First-principles data

bare Ru(0001) vs. methylated a-SiO<sub>2</sub> as a SiOCH model (2.8 nm⁻² Si-CH<sub>3</sub>, 1.4 nm⁻² OH), initial uptake of (benzene)(1,3-cyclohexadiene)ruthenium after the inhibitor bis(dimethylamino)dimethylsilane (100 Pa; a full layer wherever it stays), precursor gas at 10 Pa by transition-state theory on rev-vdW-DF2//r2SCAN+rVV10 (no better than guessing on published processes) (remark: this method missed its lab check on sticking probabilities; first steps on ideal surfaces, not a film's selectivity; one patch of a glass that a learned potential made; the slab may have a lower form; this approach missed its lab check on selectivity; uptake on Ru(0001) may be too high; uptake on SiOCH may be too low) → log10(R_Ru(0001)/R_SiOCH) for uptake at 150 °C 18.1, log10(R_Ru(0001)/R_SiOCH) for uptake at 250 °C 14.8, log10(R_Ru(0001)/R_SiOCH) for uptake at 350 °C 13.5